Computed values

When the aqueous cleavage of the Si-O bond of Si(OH)3-OB(OH)3⁻ (a cluster model of borosilicate glass) by acid hydrolysis with H3O⁺ (3 further explicit waters, etchant at 1 mol/L, associative path) is calculated with PBE0-D3(BJ)/SMD//B3LYP-D4 (remark: this method missed its lab check), the ΔG$_{RC}$ relative to isolated reactants (T = 25 °C) is -24.4 kJ mol⁻¹, the free energy of the Si–O bond-forming transition state TS1 relative to the isolated reactants at 25 °C is 40.8 kJ mol⁻¹, the Gibbs free energy of the intermediate (adduct) relative to the separated reactants at 25 °C is 33.4 kJ mol⁻¹, the ΔG(TS2, Si–O cleavage + 2 H transfers) vs. separated reactants at 25 °C is 40.1 kJ mol⁻¹ and the free energy of the product complex with respect to the isolated reactants at 25 °C is -12.0 kJ mol⁻¹.
We ran r2SCAN-D4/SMD//B3LYP-D4 on the aqueous cleavage of the Si-O bond of SiF3-OSiH3 (a cluster model of SiO2) by water (helped by NH3) (3 further explicit waters, etchant at 1 mol/L, associative path) (remark: this method missed its lab check) and found that its ΔG$_{RC}$ relative to isolated reactants (T = 25 °C) is 26.0 kJ mol⁻¹, its free-energy difference at 25 °C (first intermediate, an adduct, minus separated reactants) is -2.1 kJ mol⁻¹, its ΔG(IM2) relative to isolated reactants (adduct, T = 25 °C) is -42.3 kJ mol⁻¹, its ΔG(isolated reactants → TS3) at 25 °C with the Si-O bond forming in TS3 is -12.2 kJ mol⁻¹, its Gibbs free energy of the third intermediate (adduct) relative to the separated reactants at 25 °C is -18.5 kJ mol⁻¹ and its G(TS4) − G(separated reactants) at 25 °C (TS4 involving 3 H transfers) is 2.8 kJ mol⁻¹.
We ran PBE0-D3(BJ)/SMD//B3LYP-D4 on the aqueous cleavage of the Si-H bond of Si-H at a corner of a ten-atom cage cut from silicon and capped with H, as on a (111) face (a cluster model of silicon) by HF (3 further explicit waters, etchant at 1 mol/L, direct path with no adduct) (remark: this method missed its lab check) and found that its ΔG$_{RC}$ relative to isolated reactants (T = 25 °C) is 26.0 kJ mol⁻¹, its free energy change at 25 °C from the separate reactants to the transition state for Si-F bond making, Si-H bond breaking and 3 H transfers is 119.7 kJ mol⁻¹ and its free energy of the product complex with respect to the isolated reactants at 25 °C is -9.4 kJ mol⁻¹.
We ran r2SCAN-D4/SMD//B3LYP-D4 on the aqueous oxidation of the Ge-H bond of GeH(SiH3)F-H (a cluster model of SiGe) by H2O2 (3 further explicit waters, etchant at 1 mol/L, multistep oxidation) (remark: this method missed its lab check) and found that its ΔG$_{RC}$ relative to isolated reactants (T = 25 °C) is 22.1 kJ mol⁻¹, its Gibbs free energy of the intermediate (adduct) relative to the separated reactants at 25 °C is 48.3 kJ mol⁻¹, its TS2 free energy at 25 °C referenced to infinitely separated reactants (H-O bond making, Ge-H and O-O bond breaking) is 96.8 kJ mol⁻¹ and its free energy of the product complex with respect to the isolated reactants at 25 °C is -363.2 kJ mol⁻¹.
We ran ωB97M-V/C-PCM//B3LYP-D4 on the aqueous cleavage of the Zn-O bond of Zn(OH)(H2O)2-OZn(OH)(H2O)2 (a cluster model of an oxide of In, Ga, Zn or Sn, such as IGZO or ITO) by acid hydrolysis with H3O⁺ (3 further explicit waters, etchant at 1 mol/L, hydrolysis) (remark: this method missed its lab check; a structure keeps a stray imaginary mode; includes the metal's uptake of water; the metal may hold too few waters; forms with a further bridge, which can be much lower, were left out) and found that its ΔG$_{RC}$ relative to isolated reactants (T = 25 °C) is -59.3 kJ mol⁻¹.
We ran ωB97M-V/SMD//B3LYP-D4 on hydrolytic cleavage of the Ge–O bond in a Ge(OH)$_{3}$-OSi(OH)$_{3}$ cluster representing the oxide of SiGe in water (3 further explicit waters, in pure water, associative path) (remark: this method missed its lab check) and found that its ΔG$_{RC}$ relative to isolated reactants (T = 25 °C) is 4.3 kJ mol⁻¹, its free-energy difference at 25 °C (first intermediate, an adduct, minus separated reactants) is 18.9 kJ mol⁻¹, its ΔG(IM2) relative to isolated reactants (adduct, T = 25 °C) is 50.1 kJ mol⁻¹, its Gibbs free energy of the third intermediate (adduct) relative to the separated reactants at 25 °C is 36.7 kJ mol⁻¹ and its free energy of the product complex with respect to the isolated reactants at 25 °C is 11.8 kJ mol⁻¹.
We ran ωB97M-V/C-PCM//B3LYP-D4 on HF-induced splitting of Si(NH$_{2}$)$_{3}$-NHCH$_{3}$ (SiCN model cluster) at its Si–N bond under aqueous conditions (3 further explicit waters, etchant at 1 mol/L, associative path) (remark: this method missed its lab check) and found that its ΔG$_{RC}$ relative to isolated reactants (T = 25 °C) is -2.8 kJ mol⁻¹, its free energy of the Si–F bond-forming transition state TS1 relative to the isolated reactants at 25 °C is 18.1 kJ mol⁻¹, its Gibbs free energy of the intermediate (adduct) relative to the separated reactants at 25 °C is -39.5 kJ mol⁻¹, its ΔG‡(TS2) with respect to the separated reactants for Si–N bond scission at 25 °C is -23.7 kJ mol⁻¹ and its free energy of the product complex with respect to the isolated reactants at 25 °C is -91.3 kJ mol⁻¹.
We ran LC-ωPBE-D3(BJ)/SMD//B3LYP-D4 on the aqueous cleavage of the Si-C bond of Si(OH)3-CH2SiH3 (a cluster model of SiC or SiCO) by water (2 further explicit waters, in pure water, direct path with no adduct) (remark: this method missed its lab check) and found that its ΔG$_{RC}$ relative to isolated reactants (T = 25 °C) is 17.3 kJ mol⁻¹, its Gibbs energy of the transition state relative to the separated reactants (Si-O forms, Si-C breaks and H transfer, 25 °C) is 201.8 kJ/mol and its free energy of the product complex with respect to the isolated reactants at 25 °C is -63.2 kJ mol⁻¹.
We ran PBE0-D3(BJ)/SMD//B3LYP-D4 on the aqueous cleavage of the Si-H bond of Si(SiH3)(NH2)(OH)-H (a cluster model of silicon with nitrogen) by OH⁻ (3 further explicit waters, etchant at 1 mol/L, associative path) (remark: this method missed its lab check) and found that its ΔG$_{RC}$ relative to isolated reactants (T = 25 °C) is -6.8 kJ mol⁻¹, its Gibbs free energy of the first transition state (Si-O bond formation and H transfer) relative to the separated reactants at 25 °C is 42.4 kJ mol⁻¹, its Gibbs free energy of the intermediate (adduct) relative to the separated reactants at 25 °C is 20.1 kJ mol⁻¹, its ΔG(separated reactants → TS2) at 25 °C (2 H transfers with Si–H bond breaking) is 35.4 kJ mol⁻¹ and its free energy of the product complex with respect to the isolated reactants at 25 °C is -81.2 kJ mol⁻¹.
When the aqueous oxidation of the Si-C bond of Si(OH)3-CH3 (a cluster model of a low-k organosilicate) by peracetic acid (3 further explicit waters, etchant at 1 mol/L, multistep oxidation) is calculated with r2SCAN-D4/SMD//B3LYP-D4 (remark: this method missed its lab check), the ΔG$_{RC}$ relative to isolated reactants (T = 25 °C) is 10.0 kJ mol⁻¹, the free energy of the Si–O bond-forming transition state TS1 relative to the isolated reactants at 25 °C is 88.2 kJ mol⁻¹, the Gibbs free energy of the intermediate (adduct) relative to the separated reactants at 25 °C is 76.3 kJ mol⁻¹, the Gibbs energy of the second transition state relative to the separated reactants (C-O forms, Si-C breaks, O-O breaks and H transfer, 25 °C) is 97.0 kJ/mol and the free energy of the product complex with respect to the isolated reactants at 25 °C is -318.2 kJ mol⁻¹.
We ran ωB97M-V/C-PCM//B3LYP-D4 on Si–O bond cleavage in Si(OSiH$_{3}$)(OH)$_{2}$-OSiH$_{3}$ (a cluster model of SiO$_{2}$) by NH$_{2}$O⁻ in aqueous solution (3 further explicit waters, etchant at 1 mol/L, associative path) (remark: this method missed its lab check) and found that its ΔG$_{RC}$ relative to isolated reactants (T = 25 °C) is -36.7 kJ mol⁻¹, its free energy of the Si–O bond-forming transition state TS1 relative to the isolated reactants at 25 °C is 17.0 kJ mol⁻¹, its Gibbs free energy of the intermediate (adduct) relative to the separated reactants at 25 °C is -10.4 kJ mol⁻¹, its ΔG‡(TS2) with respect to the separated reactants for Si–O bond scission at 25 °C is 22.7 kJ mol⁻¹ and its free energy of the product complex with respect to the isolated reactants at 25 °C is -21.1 kJ mol⁻¹.
We ran r2SCAN-D4/SMD//B3LYP-D4 on oxidation by aqueous H$_{2}$O$_{2}$ of the Si–H bond in SiGe modeled as a Si(GeH$_{3}$)(SiH$_{3}$)(OH)–H cluster (3 further explicit waters, etchant at 1 mol/L, multistep oxidation) (remark: this method missed its lab check) and found that its ΔG$_{RC}$ relative to isolated reactants (T = 25 °C) is 16.6 kJ mol⁻¹, its Gibbs free energy of the intermediate (adduct) relative to the separated reactants at 25 °C is 60.6 kJ mol⁻¹, its free energy of the second transition state (H–O bond forming, Si–H and O–O bonds breaking, hydrogen transfer) with respect to the isolated reactants at 25 °C is 70.3 kJ mol⁻¹ and its free energy of the product complex with respect to the isolated reactants at 25 °C is -421.6 kJ mol⁻¹.